At the DFT-PBEsol level, a neutral nitrogen interstitial in tetragonal LaRh$_{2}$PtB (space group P4/mmm, tetragonal) (30-atom cell, from the pure elements) shows an energy of formation of 1.28 eV.

According to r2SCAN+rVV10, a neutral cobalt vacancy defect in tetragonal CoCuIn$_{2}$ (space group P4/mmm, tetragonal) (32-atom cell, from the pure elements) (remark: doubtful: it includes the strain energy of another functional's geometry) has an energy of formation of -0.50 eV.

At the DFT-PBEsol level, a neutral yttrium vacancy defect in tetragonal Y$_{2}$AuZn$_{7}$ (space group P$\bar{4}$m2, tetragonal) (30-atom cell, from the pure elements) shows an energy of formation of 3.59 eV.

According to r2SCAN+rVV10, a neutral sulfur vacancy defect in monoclinic ordered Hf$_{0.75}$Ti$_{0.25}$S$_{0.5}$Se$_{1.5}$ (space group C2/m, monoclinic) (36-atom cell, from the pure elements) (remark: doubtful: it includes the strain energy of another functional's geometry) has an energy of formation of 3.78 eV.

At the DFT-HSE06 level, a neutral Ru vacancy in Sc4RuInGa2 (space group R-3m) (32-atom cell, from the pure elements) (remark: doubtful: it includes the strain energy of another functional's geometry) shows an energy of formation of 1.67 eV.

At the vdW-DF2 level, a neutral potassium interstitial in monoclinic K$_{2}$Na$_{3}$AuO$_{4}$ (space group C2/m, monoclinic) (30-atom cell, from the pure elements) (remark: doubtful: it includes the strain energy of another functional's geometry) shows an energy of formation of 1.36 eV.

At the DFT (LDA) level, a neutral oxygen interstitial in monoclinic ordered YSc$_{1.5}$Ga$_{0.5}$N$_{3}$ (space group C2/m, monoclinic) (36-atom cell, from the pure elements) (remark: doubtful: it includes the strain energy of another functional's geometry) shows an energy of formation of -1.69 eV.

According to DFT-PBEsol, a neutral cadmium vacancy defect (site 2 of 8) in monoclinic ordered CdS$_{0.125}$Se$_{0.125}$Te$_{0.75}$ (space group Cm, monoclinic) (32-atom cell, from the pure elements) has an energy of formation of 2.69 eV.

At the rev-vdW-DF2 level, a neutral selenium vacancy defect in trigonal PtSeTe (space group P$\bar{3}$m1, trigonal) (24-atom cell, from the pure elements) shows an energy of formation of 1.72 eV.

According to DFT-r2SCAN, a neutral copper vacancy defect in rhombohedral Ti$_{2}$CuAl$_{3}$ (space group R$\bar{3}$m, rhombohedral) (48-atom cell, from the pure elements) has an energy of formation of 1.96 eV.

At the AM05 level, a neutral yttrium vacancy defect (site 1 of 2) in hexagonal YAgAl (space group P$\bar{6}$m2, hexagonal) (36-atom cell, from the pure elements) (remark: doubtful: it includes the strain energy of another functional's geometry) shows an energy of formation of 3.34 eV.

According to DFT-PBEsol, a neutral cesium vacancy defect in orthorhombic CsRbHgSn (space group Amm2, orthorhombic) (32-atom cell, from the pure elements) has an energy of formation of 1.09 eV.